First-principles data

optB86b-vdW on r2SCAN geometries gives an Au_{Mo} center in molybdenum carbide (MoC) [No. 187] (remark: not checked against measurements) a defect formation energy of dissolved Au, chemical potentials fixed by bulk Au and bulk Mo of 4.85 eV.
RPBE on r2SCAN geometries predicts that an added Zr atom in a-Ta₇₅Si₂₅ (relaxed from the largest voids, mean over sites) (remark: not checked against measurements; a learned potential made the glass) has a solution energy relative to bulk Zr of 1.49 eV.
optB86b-vdW on r2SCAN geometries predicts that a Zr_{Ta} center in tantalum nitride (Ta₄N₃) [No. 139] (vacancy-ordered rock-salt structure, the lowest of the inequivalent sites) (remark: not checked against measurements) has a defect formation energy of dissolved Zr, chemical potentials fixed by bulk Zr and bulk Ta of -1.32 eV.
PBEsol on r2SCAN geometries predicts that an added In atom in a-Pd₈₀Si₂₀ (relaxed from the largest voids, mean over sites) (remark: not checked against measurements; a learned potential made the glass) has a solution energy relative to bulk In of -0.56 eV and an E_sol at the TS of the minimum-barrier hop (vs. bulk In) of 0.48 eV.
RPBE on r2SCAN geometries gives a Pt_{Re} center in Re [No. 194] (remark: not checked against measurements) a solution energy of Pt relative to bulk Pt of -0.63 eV.
optB86b-vdW on r2SCAN geometries predicts that a Rh_{Ta} center in tantalum carbide (TaC) [No. 225] (remark: not checked against measurements) has a defect formation energy of dissolved Rh, chemical potentials fixed by bulk Rh and bulk Ta of 3.76 eV.
optB86b-vdW on r2SCAN geometries gives a Geᵢ center in tantalum nitride (Ta₅N₆) [No. 193] (remark: not checked against measurements) a solution energy of Ge relative to bulk Ge of 4.32 eV.
DFT (r2SCAN) predicts that a Cr_{Ta} center in Ta [No. 136] (the lowest of the inequivalent sites) (remark: not checked against measurements) has a solution energy of Cr relative to bulk Cr of 0.36 eV.
r2SCAN+rVV10 on rescaled r2SCAN geometries predicts that B trapped at a vacancy of N in TaN [P-62m] (B next to 5 Ta, including the vacancy's formation, B taken from α-rhombohedral B, removed N referred to the pure element) (remark: not checked against measurements) has a heat of solution without zero-point correction of 2.54 eV.
DFT (r2SCAN) predicts that a Si_{C} center in tantalum aluminum carbide (Ta₂AlC) [No. 194] (remark: not checked against measurements) has a dissolution energy of Si with bulk Si and diamond as reference states of 4.16 eV.
DFT (r2SCAN) gives Fe on Sc's site in ScAl [Pm-3m] (remark: not checked against measurements; may not be converged with the cell's size) a defect formation energy of dissolved Fe, chemical potentials fixed by bulk Fe and bulk Sc of 1.45 eV.
DFT (r2SCAN) predicts that vanadium on the Ir site in iridium oxide (IrO₂) [No. 136] (rich limits set by the pure elements or spontaneous vacancies, ignoring other compounds) (remark: not checked against measurements) has a V impurity formation energy in the Ir-rich limit, referenced to bulk V of -5.02 eV and a V impurity formation energy in the O-rich limit, referenced to bulk V of -7.87 eV.
r2SCAN+rVV10 on r2SCAN geometries gives an extra Ga atom in amorphous Y2O3 (charge 0, mean over cells' lowest sites) (remark: not checked against measurements; a learned potential made the glass; the glass settled further in some cells) a solution energy relative to bulk Ga of 1.39 eV and a solution energy referenced to the isolated Ga atom of -1.64 eV.
r2SCAN on r2SCAN+rVV10 geometries gives one H2 molecule in glassy LaAlO₃ (at one cell's lowest site, centred 2.4 Å from the nearest atom of the undisturbed glass, closest contact H to O 2.29 Å) (remark: not checked against measurements; a learned potential made the glass) a binding energy of the dissolved species in the host (free gas as zero, negative if bound) of 0.21 eV.
rev-vdW-DF2 on r2SCAN+rVV10 geometries predicts that one H2 molecule in glassy ZrSiO₄ (at one cell's lowest site, centred 2.79 Å from the nearest atom of the undisturbed glass, closest contact H to O 2.47 Å) (remark: not checked against measurements; a learned potential made the glass) has a binding energy of the dissolved species in the host (free gas as zero, negative if bound) of -0.13 eV.
PBEsol on r2SCAN geometries predicts that a La_{Zr} center in zirconium nitride (ZrN) [No. 225] (remark: not checked against measurements) has a defect formation energy of dissolved La, chemical potentials fixed by bulk La and bulk Zr of 2.20 eV.
DFT (r2SCAN) gives an extra Ni atom in amorphous Hf2Si2O5N2 (charge +3, Fermi level at mid-gap, mean over cells' lowest sites) (remark: not checked against measurements; a learned potential made the glass; charge or spin leaves the guest in some cells) a solution energy relative to bulk Ni of 3.33 eV and a solution energy referenced to the isolated Ni atom of -1.26 eV.
DFT (r2SCAN) predicts that a Nb_{Ti} center in titanium nitride (Ti₂N) [No. 136] (rich limits set by the pure elements or spontaneous vacancies, ignoring other compounds) (remark: not checked against measurements) has a Nb impurity formation energy in the Ti-rich limit, referenced to bulk Nb of 0.71 eV and a Nb impurity formation energy in the N-rich limit, referenced to bulk Nb of -1.50 eV.
optB86b-vdW on r2SCAN geometries gives Au on Si's site in Ni3Si [Pm-3m] (remark: not checked against measurements) a defect formation energy of dissolved Au, chemical potentials fixed by bulk Au and bulk Si of 2.94 eV.
DFT (r2SCAN) predicts that a Ga_{Al} center in intermetallic NbAl₃ [No. 139] (the lowest of the inequivalent sites, rich limits set by the pure elements or spontaneous vacancies, ignoring other compounds) (remark: not checked against measurements) has a Ga impurity formation energy in the Nb-rich limit, referenced to bulk Ga of -0.55 eV and a Ga impurity formation energy in the Al-rich limit, referenced to bulk Ga of 0.09 eV.
r2SCAN+rVV10 on r2SCAN geometries predicts that an added Ir atom in a-SrTiO₃ (charge +3, Fermi level at mid-gap, mean over cells' lowest sites) (remark: not checked against measurements; a learned potential made the glass) has a solution energy relative to bulk Ir of 2.64 eV and a solution energy referenced to the isolated Ir atom of -4.94 eV.
PBEsol on r2SCAN geometries predicts that Ag on Rh's site in RhSi [Pnma] (rich limits set by the pure elements or spontaneous vacancies, ignoring other compounds) (remark: not checked against measurements) has an Ag impurity formation energy in the Rh-rich limit, referenced to bulk Ag of 2.21 eV and an Ag impurity formation energy in the Si-rich limit, referenced to bulk Ag of 0.44 eV.
optB86b-vdW on r2SCAN geometries gives a Co_{Al} center in intermetallic IrAl [No. 221] (remark: not checked against measurements) a defect formation energy of dissolved Co, chemical potentials fixed by bulk Co and bulk Al of 1.89 eV.
RPBE on r2SCAN geometries gives a K_{Ru} center in intermetallic RuAl [No. 221] (remark: not checked against measurements; may not be converged with the cell's size) a defect formation energy of dissolved K, chemical potentials fixed by bulk K and bulk Ru of 5.59 eV.